Within DFT (r2SCAN), a Ga atom (bonded to 4 O; 3.94 Å from the defect) at an O vacancy holding one H (charge -1; as H on metal; the missing O was bonded to 4 Ga; nearest metals Ga at 1.4 Å, Ga at 1.8 Å, Ga at 2.3 Å, Ga at 2.5 Å and Ga at 3.3 Å) in amorphous InGaO_x (In/Ga = 1/5) (remark: such values missed their lab check; a learned potential made the glass; it may ionize in a larger cell; metals trap two of the electrons, and in HSE06 such forms are almost never as stable as charge +1; the sign means little, as η is near 1) is found to have a ⁷¹Ga quadrupole coupling constant (C_Q) of -17.2 MHz and an EFG asymmetry parameter η of 0.94.

Within r2SCAN with semicore states, a Ga atom (bonded to 5 O at 1.90 to 1.96 Å) in amorphous Ga₂O₃ (pristine structure from quench run 8) (remark: such values missed their lab check; a learned potential made the glass) is found to have a ⁷¹Ga quadrupole coupling constant (C_Q) of 30.5 MHz.

Within r2SCAN with semicore states, a Ga atom (bonded to 4 O at 1.81 to 1.92 Å) in amorphous GaZnO_x (Ga/Zn = 5/1) (pristine structure from quench run 3) (remark: such values missed their lab check; a learned potential made the glass) is found to have a ⁷¹Ga quadrupole coupling constant (C_Q) of 21.8 MHz.

A Ga atom (bonded to 5 O; 3.49 Å from the defect) at interstitial H (charge -1; as a hydroxyl; nearest metals Zn at 2.4 Å, Ga at 2.4 Å, Ga at 2.4 Å, Ga at 2.5 Å and Ga at 2.7 Å) in amorphous In-Ga-Zn oxide (In:Ga:Zn = 1:4:1) was studied in HSE06 on r2SCAN geometries (remark: such values missed their lab check; a learned potential made the glass; metals trap two of the electrons, and in HSE06 such forms are almost never as stable as charge +1; includes a lasting rearrangement of the glass), where its ⁷¹Ga quadrupole coupling constant (C_Q) equals -11.0 MHz.

Within LAK on r2SCAN geometries, a Ga atom (bonded to 4 O; 3.98 Å from the defect) at an O vacancy (charge +2; the missing O was bonded to 1 In and 2 Ga; nearest metals Ga at 2.2 Å, Ga at 2.3 Å, In at 2.5 Å, Ga at 2.8 Å and Ga at 3.6 Å) in amorphous InGaO_x (In/Ga = 1/1) (remark: such values missed their lab check; a learned potential made the glass) is found to have a ⁷¹Ga quadrupole coupling constant (C_Q) of 8.4 MHz.

Within LAK on r2SCAN geometries, a Ga atom (bonded to 4 O; 3.36 Å from the defect) at an O vacancy holding two H (charge +2; as one H on metal and a hydroxyl; the missing O was bonded to 3 In and 1 Zn; nearest metals In at 2.1 Å, In at 2.3 Å, Zn at 2.3 Å, In at 2.6 Å and Ga at 3.3 Å) in amorphous mixed oxide of indium, gallium and zinc in the atomic proportions 4:1:1 (remark: such values missed their lab check; a learned potential made the glass; the sign means little, as η is near 1) is found to have a ⁷¹Ga quadrupole coupling constant (C_Q) of 17.3 MHz.

Within DFT (r2SCAN), a Ga atom (neighbours O at 1.92, 1.95, 1.99 and 2.00 Å; H at 1.63 Å; nearest metal In at 3.23 Å; 1.63 Å from the defect) at interstitial H (charge -1; as H on metal; nearest metals Ga at 1.6 Å, In at 2.9 Å, In at 3.1 Å, Zn at 3.2 Å and In at 3.3 Å) in amorphous In-Ga-Zn oxide (In:Ga:Zn = 10:1:1) (remark: such values missed their lab check; a learned potential made the glass; the structure isn't a minimum in HSE06; usually not the lowest form at this charge) is found to have a ⁷¹Ga quadrupole coupling constant (C_Q) of -20.7 MHz and an EFG asymmetry parameter η of 0.46.

Within HSE06 on r2SCAN geometries, a Ga atom (bonded to 4 O; 3.19 Å from the defect) at an O vacancy holding one H (charge -1; as H on metal; the missing O was bonded to 2 Ga and 1 Zn; nearest metals Ga at 1.5 Å, Ga at 1.5 Å, Zn at 2.0 Å, Zn at 3.8 Å and In at 3.8 Å) in amorphous InGaZnO₄ (remark: such values missed their lab check; a learned potential made the glass; metals trap two of the electrons, and in HSE06 such forms are almost never as stable as charge +1) is found to have a ⁷¹Ga quadrupole coupling constant (C_Q) of 13.5 MHz.

A Ga atom (bonded to 5 O; 3.64 Å from the defect) at interstitial H (charge -1; as H on metal; nearest metals Ga at 1.6 Å, In at 2.5 Å, Ga at 2.7 Å, Ga at 2.8 Å and In at 3.5 Å) in amorphous InGaO_x (In/Ga = 1/2) was studied in DFT (r2SCAN) (remark: such values missed their lab check; a learned potential made the glass; usually not the lowest form at this charge; includes a lasting rearrangement of the glass), where its ⁷¹Ga quadrupole coupling constant (C_Q) equals -24.6 MHz and its EFG asymmetry parameter η equals 0.31.

A Ga atom (bonded to 4 O; 3.94 Å from the defect) at interstitial H (charge +1; as a hydroxyl; nearest metals Ga at 2.5 Å, Ga at 2.6 Å, Ga at 2.7 Å, Zn at 2.9 Å and Ga at 2.9 Å) in amorphous GaZnO_x (Ga/Zn = 2/1) was studied in LAK on r2SCAN geometries (remark: such values missed their lab check; a learned potential made the glass; includes a lasting rearrangement of the glass), where its ⁷¹Ga quadrupole coupling constant (C_Q) equals -8.9 MHz.

A Ga atom (bonded to 4 O at 1.83 to 1.88 Å) (the higher in coupling of 2 such) in amorphous mixed oxide of indium, gallium and zinc in the atomic proportions 2:3:1 (pristine structure from quench run 8) was studied in r2SCAN with semicore states (remark: such values missed their lab check; a learned potential made the glass), where its ⁷¹Ga quadrupole coupling constant (C_Q) equals 22.4 MHz.

Within DFT (r2SCAN), a Ga atom (bonded to 5 O; 3.58 Å from the defect) at an O vacancy with one H 2.5 Å away (charge -1; as H on metal; the missing O was bonded to 3 In; the metals nearest to the vacant site are In at 1.9 Å, In at 2.2 Å, In at 2.4 Å, In at 2.5 Å and Ga at 3.6 Å) in amorphous mixed oxide of indium, gallium and zinc in the atomic proportions 5:1:6 (remark: such values missed their lab check; a learned potential made the glass; it may ionize in a larger cell; metals trap two of the electrons, and in HSE06 such forms are almost never as stable as charge +1; includes a lasting rearrangement of the glass) is found to have a ⁷¹Ga quadrupole coupling constant (C_Q) of -25.4 MHz and an EFG asymmetry parameter η of 0.30.

A Ga atom (bonded to 6 O at 1.90 to 2.29 Å) in amorphous mixed oxide of indium, gallium and zinc in the atomic proportions 1:2:1 (pristine structure from quench run 8) was studied in r2SCAN with semicore states (remark: such values missed their lab check; a learned potential made the glass), where its ⁷¹Ga quadrupole coupling constant (C_Q) equals 23.8 MHz.

A Ga atom (bonded to 5 O; 3.95 Å from the defect) at an O vacancy holding one H (charge -1; as H on metal; the missing O was bonded to 2 In and 1 Ga; nearest metals Ga at 1.7 Å, In at 1.8 Å, In at 2.2 Å, Ga at 3.1 Å and Ga at 3.4 Å) in amorphous mixed oxide of indium, gallium and zinc in the atomic proportions 3:2:1 was studied in LAK on r2SCAN geometries (remark: such values missed their lab check; a learned potential made the glass; it may ionize in a larger cell; metals trap two of the electrons, and in HSE06 such forms are almost never as stable as charge +1), where its ⁷¹Ga quadrupole coupling constant (C_Q) equals 18.0 MHz.

A Ga atom (bonded to 6 O; 3.67 Å from the defect) at an O vacancy holding one H (charge -1; as H on metal; the missing O was bonded to 2 In and 2 Ga; nearest metals In at 1.9 Å, Ga at 1.9 Å, Ga at 2.1 Å, In at 2.6 Å and Ga at 3.5 Å) in amorphous InGaO_x (In/Ga = 2/1) was studied in DFT (r2SCAN) (remark: such values missed their lab check; a learned potential made the glass; metals trap two of the electrons, and in HSE06 such forms are almost never as stable as charge +1; the sign means little, as η is near 1), where its ⁷¹Ga quadrupole coupling constant (C_Q) equals -16.2 MHz and its EFG asymmetry parameter η equals 0.96.

Within HSE06 on r2SCAN geometries, a Ga atom (bonded to 4 O; 2.80 Å from the defect) at an O vacancy holding one H (charge -1; as H on metal; the missing O was bonded to 1 Ga and 2 Zn; nearest metals Zn at 1.3 Å, Zn at 2.0 Å, Ga at 2.7 Å, Ga at 3.2 Å and Ga at 3.4 Å) in amorphous Ga-Zn oxide (Ga:Zn = 1:2) (remark: such values missed their lab check; a learned potential made the glass; metals trap two of the electrons, and in HSE06 such forms are almost never as stable as charge +1) is found to have a ⁷¹Ga quadrupole coupling constant (C_Q) of 18.7 MHz.

A Ga atom (bonded to 4 O; to 5 O without the defect; 3.38 Å from the defect) at an O vacancy (charge +2; the missing O was bonded to 1 Ga and 2 Zn; nearest metals Zn at 2.3 Å, Zn at 2.4 Å, Zn at 2.9 Å, Ga at 3.0 Å and Ga at 3.1 Å) in amorphous In-Ga-Zn oxide (In:Ga:Zn = 1:3:6) was studied in LAK on r2SCAN geometries (remark: such values missed their lab check; a learned potential made the glass; includes a lasting rearrangement of the glass; the sign means little, as η is near 1), where its ⁷¹Ga quadrupole coupling constant (C_Q) equals -21.9 MHz.

Within DFT (r2SCAN), a Ga atom (bonded to 4 O; 3.38 Å from the defect) at an O vacancy holding one H (charge -1; as H on metal; the missing O was bonded to 2 Ga and 1 Zn; nearest metals Ga at 1.5 Å, Ga at 1.7 Å, Zn at 2.1 Å, Zn at 3.2 Å and Zn at 3.4 Å) in amorphous In-Ga-Zn oxide (In:Ga:Zn = 1:1:2) (remark: such values missed their lab check; a learned potential made the glass; metals trap two of the electrons, and in HSE06 such forms are almost never as stable as charge +1) is found to have a ⁷¹Ga quadrupole coupling constant (C_Q) of 7.2 MHz and an EFG asymmetry parameter η of 0.63.

Within DFT (r2SCAN), a Ga atom (neighbours O at 1.85, 1.85 and 1.86 Å; H at 1.61 Å; nearest metal In at 3.03 Å; 1.61 Å from the defect) at an O vacancy holding one H (charge +1; as H on metal; the missing O was bonded to 2 Ga and 1 Zn; nearest metals Ga at 1.7 Å, Zn at 2.1 Å, Ga at 2.8 Å, Zn at 2.9 Å and In at 3.4 Å) in amorphous In-Ga-Zn oxide (In:Ga:Zn = 2:1:2) (remark: such values missed their lab check; a learned potential made the glass; includes a lasting rearrangement of the glass) is found to have a ⁷¹Ga quadrupole coupling constant (C_Q) of -7.4 MHz and an EFG asymmetry parameter η of 0.63.